{"compound": "bixbyite-structure In₂O₃(111) surface hydroxylated with 3.4 bridge-bonded OH per nm²", "system": "reaction O-H* + O-In(acac)2* → (O)2In(acac)* + Hacac (later ligand exchange; following O-H* + In(acac)3 → O-In(acac)2* + Hacac; the grafted In is bonded to one O and one OH of the surface), 1.78 nm² cell", "method": "r2SCAN+rVV10", "remark": "may be largely strain", "zero-point correction to the reaction energy (to the separated products) [eV]": -0.01}
{"compound": "ScF3(100) at its fivefold site", "system": "ligand transfer F* + In(CH3)3 → CH3* + InF(CH3)2, which hands CH3 to a top Sc atom (originally bonded to 5 F), 1.62 nm² cell", "method": "r2SCAN+rVV10", "remark": "the product has a lower form", "zero-point correction to the reaction energy (from the separated reactants to the separated products) [eV]": -0.04}